According to HSE06 hybrid DFT, neutral hafnium on the niobium site in trigonal intermetallic HfTaNb (space group No. 156) (relative to the pure elements, supercell of 27 atoms) (remark: doubtful: it includes the strain energy of another functional's geometry) has a ΔE_f of 0.23 eV.
According to optB88-vdW, a neutral interstitial hydrogen atom in orthorhombic tantalum platinum telluride (TaPtTe₅) (space group No. 63) (relative to the pure elements, supercell of 42 atoms) (remark: doubtful: it includes the strain energy of another functional's geometry) has a ΔE_f of 0.93 eV.
At the r2SCAN meta-GGA level, neutral niobium on the rhodium site in tetragonal intermetallic NbRhCoGa (space group No. 119) (relative to the pure elements, supercell of 32 atoms) shows a ΔE_f of 1.99 eV.
At the PET-MAD-S 1.6 (machine-learned potential) level, neutral selenium on the tungsten site (next to 5 S and 1 Se) in monoclinic TaW₃S₇Se (space group No. 6) (relative to the pure elements, supercell of 24 atoms) (remark: doubtful: it includes the strain energy of another functional's geometry) shows a ΔE_f of 5.89 eV.
At the MACE-MPA-0+D3(BJ) (machine-learned potential) level, a neutral phosphorus-site vacancy (site 4 of 8) in trigonal gallium aluminum phosphide (GaAl₇P₈) (space group No. 156) (relative to the pure elements, supercell of 64 atoms) shows a ΔE_f of 3.55 eV.
According to HSE06 hybrid DFT, the neutral indium self-interstitial in cubic lanthanum indium carbide (La₆In₂C) (space group No. 225) (relative to the pure elements, supercell of 36 atoms) (remark: doubtful: it includes the strain energy of another functional's geometry) has a ΔE_f of 0.52 eV.
According to OFR2, neutral silver on the tungsten site in cubic intermetallic W₃Ag (space group No. 221) (32-atom simulation cell, W-rich chemical potentials) (remark: doubtful: it includes the strain energy of another functional's geometry) has a ΔE_f of -1.27 eV.
At the r2SCAN meta-GGA level, a neutral chromium-site vacancy in cubic copper cobalt chromium sulfide (CuCoCr₄S₈) (space group No. 216) (relative to the pure elements, supercell of 28 atoms) shows a ΔE_f of 4.73 eV.
According to BEEF-vdW, a neutral Pd-on-As antisite (site 2 of 3) in Ca2MnPd3As4 (space group P-4m2) (30-atom cell, from the pure elements) (remark: doubtful: it includes the strain energy of another functional's geometry) has a ΔE_f of 0.17 eV.
According to HSE06 hybrid DFT, a neutral selenium-site vacancy (site 1 of 5) in monoclinic Pb₇SSe₅Te (space group No. 8) (relative to the pure elements, supercell of 42 atoms) (remark: doubtful: it includes the strain energy of another functional's geometry) has a ΔE_f of 2.45 eV.
According to SevenNet-0 (machine-learned potential), neutral gallium on the arsenic site in monoclinic sodium gallium arsenide (NaGaAs) (space group No. 12) (relative to the pure elements, supercell of 36 atoms) has a ΔE_f of 1.09 eV.
At the r2SCAN meta-GGA level, neutral gallium on the silver site in rhombohedral intermetallic Ag₆InGa₈ (space group No. 148) (relative to the pure elements, supercell of 30 atoms) (remark: doubtful) shows a ΔE_f of 0.32 eV.
At the r2SCAN+rVV10 level, a neutral interstitial oxygen atom in monoclinic thallium zirconium telluride (Tl₄ZrTe₄) (space group No. 12) (relative to the pure elements, supercell of 27 atoms) shows a ΔE_f of -2.09 eV.
According to PBEsol+D3, neutral indium on the sulfur site (site 2 of 4) in rhombohedral indium gallium sulfide (InGa₃S₄) (space group No. 160) (relative to the pure elements, supercell of 32 atoms) (remark: doubtful: it includes the strain energy of another functional's geometry) has a ΔE_f of 2.87 eV.
At the MACE-MPA-0 (machine-learned potential) level, a neutral tin-site vacancy (site 2 of 2) in monoclinic magnesium zinc tin oxide (MgZnSn₃O₈) (space group No. 8) (relative to the pure elements, supercell of 26 atoms) shows a ΔE_f of 10.07 eV.
According to WC, a neutral Sb vacancy (site 2 of 2) in In2PSb (space group Ima2) (32-atom cell, from the pure elements) (remark: doubtful: it includes the strain energy of another functional's geometry) has a ΔE_f of 1.63 eV.
According to DFT (PBEsol), the neutral silver self-interstitial in rhombohedral intermetallic SrAg₂Zn (space group No. 160) (relative to the pure elements, supercell of 32 atoms) has a ΔE_f of 0.08 eV.
At the rVV10 level, the neutral zinc self-interstitial in triclinic mercury zinc telluride (HgZnTe₂) (space group No. 1) (relative to the pure elements, supercell of 24 atoms) (remark: doubtful: it includes the strain energy of another functional's geometry) shows a ΔE_f of 0.41 eV.
At the r2SCAN+SOC level, a neutral hafnium-site vacancy in tetragonal intermetallic Hf₂RuZn (space group No. 123) (relative to the pure elements, supercell of 32 atoms) shows a ΔE_f of 2.68 eV.
At the MS-PBEl level, a neutral Ru vacancy in Nb3Ru (space group P4/mmm) (32-atom cell, Ru-rich) (remark: doubtful: it includes the strain energy of another functional's geometry) shows a ΔE_f of 3.64 eV.
According to BEEF-vdW, a neutral strontium-site vacancy in tetragonal intermetallic SrCa₂Al (space group No. 123) (relative to the pure elements, supercell of 32 atoms) (remark: doubtful: it includes the strain energy of another functional's geometry) has a ΔE_f of 0.68 eV.
At the r2SCAN meta-GGA level, a neutral S vacancy in In6Se3S2 (space group C2/m) (33-atom cell, from the pure elements) shows a ΔE_f of 1.84 eV.
At the DFT-LDA level, a neutral sulfur-site vacancy (site 4 of 5) in monoclinic Cd₇HgS₇Se (space group No. 8) (relative to the pure elements, supercell of 32 atoms) (remark: doubtful: it includes the strain energy of another functional's geometry) shows a ΔE_f of 3.11 eV.
According to r2SCAN meta-GGA, a neutral iron-site vacancy in cubic intermetallic FePd₇ (space group No. 225) (32-atom simulation cell, Fe-rich chemical potentials) has a ΔE_f of 1.37 eV.
At the SevenNet-0 (machine-learned potential) level, a neutral F interstitial in Na3Ba3PBi2 (space group P31m) (27-atom cell, from the pure elements) shows a ΔE_f of -4.44 eV.
At the rVV10 level, a neutral Se-on-Sn antisite (site 2 of 3) in Sn3PtS4Se4 (space group P1) (24-atom cell, from the pure elements) shows a ΔE_f of 1.66 eV.
At the r2SCAN+SOC level, a neutral sulfur-site vacancy in orthorhombic CdHgSTe (space group No. 24) (relative to the pure elements, supercell of 32 atoms) (remark: doubtful: it includes the strain energy of another functional's geometry) shows a ΔE_f of 1.76 eV.
According to DFT (PBEsol), neutral scandium on the hafnium site in rhombohedral intermetallic MgSc₂Hf (space group No. 166) (relative to the pure elements, supercell of 36 atoms) (remark: doubtful: it relaxed to a cell whose proportions differ from the given one's by over 8%) has a ΔE_f of 0.03 eV.
According to r2SCAN meta-GGA, a neutral Zn vacancy (6-fold site) in Zn4SnGeO8 (space group C2/m) (28-atom cell, from the pure elements) has a ΔE_f of 5.91 eV.
At the DFT (PBEsol) level, a neutral In vacancy in In2Se5 (space group I4/m) (28-atom cell, In-rich) (remark: doubtful) shows a ΔE_f of 3.68 eV.
At the PET-OMat-S (machine-learned potential) level, a neutral Sn vacancy (site 1 of 5) in Sn7Ge2Si7 (space group P2) (32-atom cell, from the pure elements) (remark: doubtful: a label or description may not fit the structure that was computed) shows a ΔE_f of 1.75 eV.
According to PET-MAD-S 1.6 (machine-learned potential), a neutral platinum-site vacancy (site 3 of 4) in triclinic strontium platinum zinc antimonide (SrPt₄ZnSb) (space group No. 2) (relative to the pure elements, supercell of 42 atoms) has a ΔE_f of 1.69 eV.